Simulation summary

| formula | space group | theory | result | observed |
|---|---|---|---|---|
| KCaO$_{7}$ | C2 | r2SCAN meta-GGA | volumetric mass density 2.33 g cm⁻³; E$_{hull}$ (compound itself excluded from the hull) 73 meV per atom; energy of cohesion 3.51 eV per atom | - |
| PbP$_{2}$O$_{6}$ | P-1 | r2SCAN+rVV10 | volumetric mass density 4.60 g cm⁻³; energy of cohesion 5.23 eV per atom | PbP2O6 (amorphous): density = 5 g/cm³ (melt-quenched glass) |
| RbC8I | Pm | rev-vdW-DF2 | volumetric mass density 3.11 g cm⁻³; density of states at the Fermi level 0.00 per eV per atom | - |
| MnLaI | P-3m1 | r2SCAN+rVV10 | volumetric mass density 5.49 g cm⁻³; E$_{hull}$ (compound itself excluded from the hull) 92 meV per atom; energy of cohesion 3.82 eV per atom; density of states at the Fermi level 0.54 per eV per atom | - |
| InBr | Pnma | DFT (PBE) | volumetric mass density 4.72 g cm⁻³; E$_{hull}$ (compound itself excluded from the hull) 2 meV per atom; energy of cohesion 2.53 eV per atom | InBr (orthorhombic, Cmcm): density = 4.96 g/cm³ (298 K) |
| LaPb2 | I41/amd | r2SCAN meta-GGA | volumetric mass density 9.83 g cm⁻³; E$_{hull}$ (compound itself excluded from the hull) 1 meV per atom; energy of cohesion 3.84 eV per atom; density of states at the Fermi level 0.60 per eV per atom | - |
| NbCoBC | P4/nmm | DFT (PBE) | volumetric mass density 7.38 g cm⁻³; E$_{hull}$ (compound itself excluded from the hull) 190 meV per atom; energy of cohesion 6.82 eV per atom; density of states at the Fermi level 0.58 per eV per atom | - |
| LiBPO$_{4}$F | Cc | r2SCAN meta-GGA | volumetric mass density 2.54 g cm⁻³; E$_{hull}$ (compound itself excluded from the hull) 71 meV per atom; energy of cohesion 5.51 eV per atom | - |
| Co$_{2}$LaB$_{2}$ | I4/mmm | DFT (PBE) | volumetric mass density 6.96 g cm⁻³; E$_{hull}$ (compound itself excluded from the hull) -51 meV per atom; energy of cohesion 5.84 eV per atom; density of states at the Fermi level 0.44 per eV per atom | - |
| Mg$_{3}$TeSe$_{2}$ | Imm2 | r2SCAN+rVV10 | volumetric mass density 3.51 g cm⁻³; E$_{hull}$ (compound itself excluded from the hull) 27 meV per atom; energy of cohesion 3.52 eV per atom | - |
| CdMgSe$_{2}$ | Pna2$_{1}$ | r2SCAN meta-GGA | volumetric mass density 4.44 g cm⁻³; E$_{hull}$ (compound itself excluded from the hull) 2 meV per atom; energy of cohesion 3.08 eV per atom | - |
| TaYRa$_{2}$O$_{6}$ | Fm-3m | r2SCAN meta-GGA | volumetric mass density 8.73 g cm⁻³; E$_{hull}$ (compound itself excluded from the hull) -91 meV per atom; energy of cohesion 6.62 eV per atom | - |
| EuBa$_{2}$O$_{3}$ | Cmcm | r2SCAN+rVV10 | volumetric mass density 7.03 g cm⁻³; E$_{hull}$ (compound itself excluded from the hull) 55 meV per atom; energy of cohesion 5.44 eV per atom; density of states at the Fermi level 0.23 per eV per atom | - |
| Fe$_{2}$Cs$_{13}$O$_{5}$ | P321 | r2SCAN meta-GGA | volumetric mass density 2.34 g cm⁻³; E$_{hull}$ (compound itself excluded from the hull) 29 meV per atom; energy of cohesion 2.51 eV per atom; density of states at the Fermi level 0.50 per eV per atom | - |
| Ra$_{2}$KIO$_{6}$ | C2/m | r2SCAN meta-GGA | volumetric mass density 7.07 g cm⁻³; E$_{hull}$ (compound itself excluded from the hull) -61 meV per atom; energy of cohesion 4.10 eV per atom | - |
| CrTiF₅ | C2/c, no. 15 | r2SCAN meta-GGA | volumetric mass density 3.35 g cm⁻³; E$_{hull}$ (compound itself excluded from the hull) 35 meV per atom; energy of cohesion 5.03 eV per atom | - |
| Mn3Fe5As4 | P4mm | r2SCAN meta-GGA | volumetric mass density 7.10 g cm⁻³; E$_{hull}$ (compound itself excluded from the hull) 17 meV per atom; energy of cohesion 3.94 eV per atom; density of states at the Fermi level 0.27 per eV per atom | - |
| HfZn$_{2}$Ca$_{2}$N$_{4}$ | C2/m | r2SCAN meta-GGA | volumetric mass density 6.00 g cm⁻³; E$_{hull}$ (compound itself excluded from the hull) 201 meV per atom; energy of cohesion 4.54 eV per atom | - |
| FePbBr$_{4}$ | C2/m | r2SCAN+rVV10 | volumetric mass density 5.34 g cm⁻³; E$_{hull}$ (compound itself excluded from the hull) 55 meV per atom; energy of cohesion 3.15 eV per atom | - |
| TlBSe3 | Cc | r2SCAN meta-GGA | volumetric mass density 5.97 g cm⁻³; E$_{hull}$ (compound itself excluded from the hull) 5 meV per atom; energy of cohesion 3.47 eV per atom | - |
| Al$_{2}$BeC$_{2}$ | R-3m | r2SCAN meta-GGA | volumetric mass density 2.86 g cm⁻³; E$_{hull}$ (compound itself excluded from the hull) 35 meV per atom; energy of cohesion 5.45 eV per atom | - |
| CeFeSi-type TiGdGe | - | r2SCAN meta-GGA | volumetric mass density 7.16 g cm⁻³; E$_{hull}$ (compound itself excluded from the hull) 6 meV per atom; energy of cohesion 4.99 eV per atom; density of states at the Fermi level 0.34 per eV per atom | - |
| Sm$_{2}$BaO$_{4}$ | Pnma | r2SCAN+rVV10 | volumetric mass density 7.28 g cm⁻³; E$_{hull}$ (compound itself excluded from the hull) -38 meV per atom | - |
| PbSe | Cmcm | DFT (PBE) | volumetric mass density 7.87 g cm⁻³; E$_{hull}$ (compound itself excluded from the hull) 49 meV per atom; energy of cohesion 3.30 eV per atom | PbSe (Fm-3m): cohesive energy = 523 kJ/mol (heats of formation); PbSe (clausthalite, Fm-3m): density = 8.08 g/cm³ (given as specific gravity, natural mineral) |
| AlLuCaO$_{4}$ | Pc | r2SCAN meta-GGA | volumetric mass density 6.56 g cm⁻³; energy of cohesion 6.52 eV per atom | - |
| SrB$_{4}$O$_{7}$ | Pmn2$_{1}$ | r2SCAN meta-GGA | volumetric mass density 4.01 g cm⁻³; E$_{hull}$ (compound itself excluded from the hull) -24 meV per atom; energy of cohesion 6.69 eV per atom | density = 4.01 g/cm³ (orthorhombic, single crystal) |
| Cs2NaFeF6 | Fm-3m | r2SCAN meta-GGA | volumetric mass density 4.60 g cm⁻³; E$_{hull}$ (compound itself excluded from the hull) -34 meV per atom; energy of cohesion 4.18 eV per atom | - |
| SnBaP$_{2}$S$_{6}$ | P2$_{1}$ | r2SCAN+rVV10 | volumetric mass density 3.46 g cm⁻³; E$_{hull}$ (compound itself excluded from the hull) 8 meV per atom; energy of cohesion 4.03 eV per atom | - |
| orthorhombic Ag2SO4 | Fddd | r2SCAN meta-GGA | volumetric mass density 5.41 g cm⁻³; energy of cohesion 3.85 eV per atom | density = 5450 kg/m³ (302 K) |
| CaRbAs | P4/nmm | r2SCAN meta-GGA | volumetric mass density 3.17 g cm⁻³; E$_{hull}$ (compound itself excluded from the hull) -108 meV per atom; energy of cohesion 2.94 eV per atom | - |
| AuCsS | Cmcm | r2SCAN+rVV10 | volumetric mass density 6.21 g cm⁻³; E$_{hull}$ (compound itself excluded from the hull) -37 meV per atom; energy of cohesion 3.45 eV per atom | - |
| MnLiC | F-43m | r2SCAN meta-GGA | volumetric mass density 4.17 g cm⁻³; E$_{hull}$ (compound itself excluded from the hull) 270 meV per atom; energy of cohesion 3.96 eV per atom; density of states at the Fermi level 0.33 per eV per atom | - |